Crystal & Symmetry & System & Functional & Remark & Result \\
\hline
monoclinic ZrO$_2$ & - & N–Sc complex ($\mathrm{N_{O}}$–$\mathrm{Sc_{Zr}}$), charge +4, at a 3-fold site of O, C1 symmetry, local vibrational mode: the 2nd highest of 2 & r²SCAN & its lab check passed, but had no case like this; the structure may be metastable in r2SCAN & ν$_{harm}$(¹⁵N) − ν$_{harm}$(¹⁴N) for isotopic substitution of the defect N -18.4 cm^-1; change in harmonic vibrational frequency on ¹⁸O labelling of one ¹⁶O lying 1.40 Å from the N of the defect -8.0 cm^-1 \\
3C-SiC & - & C self-interstitial, 3C polytype, charge +1, D2 but nearly D2d symmetry, local vibrational mode: the only one, mainly a stretch of C-C & r²SCAN & - & ¹²C→¹³C isotope shift of the harmonic frequency for the defect's C atom -30.7 cm^-1; harmonic isotopic shift Δν relative to ¹²C on ¹³C labeling of a single site 1.31 Å from the C of the defect -30.7 cm^-1 \\
cubic Y$_2$O$_3$ & Ia$\bar{3}$ & Hf–Si complex ($\mathrm{Hf_{Y}}$–$\mathrm{Si_{Y}}$), charge -2, C1 symmetry, local vibrational mode: the only one found about its light atoms, mainly a stretch of O-Si & r²SCAN & its lab check passed, but had no case like this & harmonic vibrational frequency shift on substituting ³⁰Si for the defect's ²⁸Si -3.9 cm^-1; change in harmonic vibrational frequency on ¹⁸O labelling of one ¹⁶O lying 1.76 Å from the Si of the defect -20.5 cm^-1 \\
wurtzite GaN & P63mc & As on N's site next to B on Ga's site, charge 0, Cs symmetry, local vibrational mode: the 3rd highest of 5, in a phonon gap & r²SCAN & its lab check passed, but had no case like this & change in harmonic wavenumber when the defect's boron-11 atom is replaced by boron-10 4.8 cm^-1 \\